Simulation summary

1. cubic LiCuTe in F4̄3m: SG4 B0 54 GPa
2. rhombohedral CdTl₄P₄S in R3m: r2SCAN frequency of the lowest Γ-point optical mode (negative values denote imaginary frequencies) 25.29 1/cm
3. monoclinic MgGe₄O₉ in C2: BLYP+D3(BJ) theoretical min. direct gap 2.361 eV
4. tetragonal Pt₃AuZn₄ in P4/mmm: PET-MAD-S 1.6 (machine-learned potential) (remark: without LO-TO splitting) highest phonon wavenumber at q = 0 (without LO–TO splitting) 219 1/cm
5. orthorhombic TaNbV in Imma: r2SCAN ΔEf 0.02 eV atom⁻¹
6. hexagonal Ni₃InSn₂ in P6/mmm: PBEsol ρ0λ along c 9.709 10⁻¹⁶ Ω m², Voigt-Reuss-Hill Poisson ratio ν_VRH 0.300, vL (polycrystal) 4.860 km/s, polycrystalline transverse sound velocity 2.596 km/s, Debye temperature ΘD from the average sound velocity 337.2 K
7. orthorhombic Rb₂VCl₃F in Immm, uniaxial strain ∥ [001]: +0.8%: r2SCAN (remark: not the ground state) frequency of the lowest Γ-point optical mode (negative values denote imaginary frequencies) 47.70 1/cm
8. tetragonal NiIn₂ in P4/mmm: PBEsol ΔEf -0.12 eV atom⁻¹
9. SrHfPd2 in P4/mmm: RPA@r²SCAN ΔEf -0.61 eV atom⁻¹
10. rhombohedral CdHg₄S₄Se in R3m: Stillinger-Weber (force field) Hill-averaged shear modulus GH 25.67 GPa, Young's modulus E in the Hill approximation 68.00 GPa, single-crystal elastic constant C11 101.5 GPa, single-crystal elastic constant C12 49.19 GPa, single-crystal elastic constant C13 43.92 GPa, single-crystal elastic constant C33 104.6 GPa
11. orthorhombic CsRbSbF₅ in Amm2, -0.8% biaxial strain parallel to (100): PBEsol frequency of the lowest Γ-point optical mode (negative values denote imaginary frequencies) 24.70 1/cm, average ε∞ 2.481, direction-averaged n(0) 1.575
12. cubic Pb₂AlTaO₆ in Fm3̄m: vdW-DF2 Voigt-Reuss-Hill Poisson ratio ν_VRH 0.283, vL (polycrystal) 5.408 km/s, polycrystalline transverse sound velocity 2.976 km/s, Debye temperature ΘD from the average sound velocity 419.9 K